{"compound": "Mo3ReS7Te", "space_group": "P3m1", "system": "neutral S vacancy (site 6 of 7), 36-atom cell", "method": "r2SCAN+rVV10", "D(E) averaged from about 0.4 eV below to about 0.4 eV above E_F [states/eV per atom]": 0.243}
{"compound": "Pt5AgCu3Al3", "space_group": "P2/m", "system": "neutral Cu-on-Al antisite (next to 4 Cu and 8 Pt), 24-atom cell", "method": "DFT (PBEsol)", "D(E) averaged from about 0.4 eV below to about 0.4 eV above E_F [states/eV per atom]": 0.241}
{"compound": "orthorhombic ordered Hf0.25Zr0.75N", "space_group": "Imm2", "method": "DFT-LDA", "D(E) averaged from about 0.4 eV below to about 0.4 eV above E_F [states/eV per atom]": 0.264}
{"compound": "monoclinic ordered Hf0.5Ti0.5SSe", "space_group": "Pm", "system": "N at the S position (next to 2 Hf and 1 Ti), on 1 of 8 sublattice sites", "method": "PBE+D3(BJ)", "D(E) averaged from about 0.4 eV below to about 0.4 eV above E_F [states/eV per atom]": 0.180}
{"compound": "Zr2CS MAX phase", "space_group": "P63/mmc", "system": "N substituting for S, 12.5% N", "method": "DFT (PBEsol)", "remark": "doubtful: the average over energy may be far from the value at the Fermi level itself, and can even change the other way", "D(E) averaged from about 0.4 eV below to about 0.4 eV above E_F [states/eV per atom]": 0.209}
{"compound": "C54 TiSi2", "space_group": "Fddd", "system": "Nb at the Ti position, 25% Nb substitution", "method": "revTPSS", "D(E) averaged from about 0.4 eV below to about 0.4 eV above E_F [states/eV per atom]": 0.288}
{"compound": "orthorhombic HfTa2Si6", "space_group": "C222", "system": "neutral vacancy on the Ta sublattice, 36 atoms per supercell", "method": "r2SCAN meta-GGA", "D(E) averaged from about 0.4 eV below to about 0.4 eV above E_F [states/eV per atom]": 0.267}
{"compound": "L12-ordered AgAu3", "method": "DFT (PBEsol)", "D(E) averaged from about 0.4 eV below to about 0.4 eV above E_F [states/eV per atom]": 0.290}
{"compound": "monoclinic ordered Ta0.25Nb0.75N", "space_group": "C2", "system": "neutral Nb-on-Ta antisite defect, 32 atoms per supercell", "method": "DFT (PBEsol)", "D(E) averaged from about 0.4 eV below to about 0.4 eV above E_F [states/eV per atom]": 0.114}
{"compound": "Nb4WCN4", "space_group": "P3m1", "system": "F substituting for C, 1 in 4", "method": "DFT (PBEsol)", "D(E) averaged from about 0.4 eV below to about 0.4 eV above E_F [states/eV per atom]": 0.228}
{"compound": "monoclinic TaWS3Se", "space_group": "C2/m", "method": "r2SCAN+rVV10", "remark": "doubtful", "D(E) averaged from about 0.4 eV below to about 0.4 eV above E_F [states/eV per atom]": 0.405}
{"compound": "rutile VO2", "space_group": "P42/mnm", "method": "AM05", "D(E) averaged from about 0.4 eV below to about 0.4 eV above E_F [states/eV per atom]": 0.544, "spin polarisation of the electronic states near the Fermi level [%]": 68.97, "max. atomic spin moment m_s [Bohr magnetons]": 0.977}
{"compound": "TaSe2", "system": "neutral vacancy on the Ta sublattice in a sheet, 36 atoms per supercell", "method": "r2SCAN meta-GGA", "D(E) averaged from about 0.4 eV below to about 0.4 eV above E_F [states/eV per atom]": 0.397}
{"compound": "SnGeSi3", "space_group": "R3m", "system": "Sb substituting for Si (site 2 of 6), 1 in 18", "method": "r2SCAN+SOC", "D(E) averaged from about 0.4 eV below to about 0.4 eV above E_F [states/eV per atom]": 0.129}
{"compound": "Si5Ge2Sn3", "space_group": "R3m", "system": "P substituting for Si (site 3 of 5), 20% P", "method": "DFT-LDA", "remark": "doubtful", "D(E) averaged from about 0.4 eV below to about 0.4 eV above E_F [states/eV per atom]": 0.173}
{"compound": "ferrite (Fe)", "method": "LAK", "D(E) averaged from about 0.4 eV below to about 0.4 eV above E_F [states/eV per atom]": 0.720, "spin polarisation of the electronic states near the Fermi level [%]": -68.41, "max. atomic spin moment m_s [Bohr magnetons]": 2.901, "observed": "ordered moment 2.2 μB (bcc, for Fe, 0 K, neutron diffraction)"}